1. CaYRh4 (F-43m): PBE magnetic moment per atom 0.00 μB per atom
2. AgO (P42/mmc): PBEsol magnetic moment per atom 0.00 μB per atom